When fct PtFe(110) surface (3.8 Å slab) is calculated with PBEsol, the average nearest-neighbor distance ⟨dNN⟩ is 2.565 Å, the film thickness measured between the outermost atomic centers is 1.871 Å and the shortest interatomic distance is 2.549 Å.
We ran PBE on L21 MnNi2Si(110) surface (8.1 Å slab) and found that its average nearest-neighbor distance ⟨dNN⟩ is 2.418 Å, its film thickness measured between the outermost atomic centers is 6.476 Å and its shortest interatomic distance is 2.388 Å.
We ran PBE on rhombohedral Al2AsSb(11-20) surface [R3m, No. 160] (8.5 Å slab) and found that its average nearest-neighbor distance ⟨dNN⟩ is 2.522 Å, its film thickness measured between the outermost atomic centers is 7.295 Å and its shortest interatomic distance is 2.457 Å.
When rock-salt lead sulfide(110) surface (4.2 Å slab) is calculated with PBE, the average nearest-neighbor distance ⟨dNN⟩ is 2.728 Å, the film thickness measured between the outermost atomic centers is 2.011 Å and the shortest interatomic distance is 2.728 Å.